When Ba2SrHgO4 (space group P2/m) is calculated with PET-OMat-S (machine-learned potential), the wavenumber of the lowest-lying optical phonon at the Brillouin zone centre (negative if imaginary) is -58.01 cm⁻¹.
When SrTl2MoWO8 (space group R3m) is calculated with PBEsol, the calculated direct gap E_g,dir is 3.536 eV.
When ordered Cd0.75Zn0.25S0.75Te0.25 (space group P3m1, trigonal) (under an applied pressure of 3 GPa) is calculated with HSE06, the a-axis length is 4.111 angstrom, the c-axis lattice parameter is 13.67 angstrom, the ρ is 5.199 g/cm3, the mean NN distance is 2.478 angstrom, the shortest center-to-vertex distance in the Cd coordination polyhedron is 2.491 angstrom and the maximum first-shell Cd–neighbour separation r_max is 2.767 angstrom.
We ran PET-MAD-S 1.6 (machine-learned potential) on Cu2HgGeSe2Te2 (space group C2) and found that its ΔE_f is -0.21 eV atom⁻¹.
We ran r2SCAN on TiHf2VO8 (space group C222, orthorhombic) (-1% isotropic strain within the (100) plane) and found that its atomic volume is 12.5 Å³/atom.
We ran HSE06 on L10 AuCu (space group P4/mmm, tetragonal) (under uniaxial strain of +1.6% in the [110] direction, other dimensions fixed) and found that its calculated band gap is 0.00 eV.
When hafnium monosulfide (HfS) (space group P6_3/mmc, hexagonal) is calculated with r2SCAN, the ρ is 10.31 g/cm3, the mean NN distance is 2.610 angstrom, the a-axis length is 3.332 angstrom, the c-axis lattice parameter is 7.052 angstrom and the average of the 6 shortest interatomic distances from the Hf site is 2.610 angstrom.
When Mg3Y4Co2 (space group P2/m, monoclinic) is calculated with PBEsol, the calculated band gap is 0.00 eV.